[r2SCAN+rVV10] Pt12AuSb3 (P4/mmm): N(E) within ~0.4 eV of E_F = 0.500 states/eV per atom